DFT results

According to DFT-r2SCAN, Na2Zn(SO4)2·4H2O [P21/c] has a low-frequency dielectric constant of 6.1.